Calculations on hexagonal Ni3In [#194] with r2SCAN yield a site magnetic moment (max.) of 0.32 μB and an abs((N_↑ − N_↓)/(N_↑ + N_↓)) at EF of 66 %.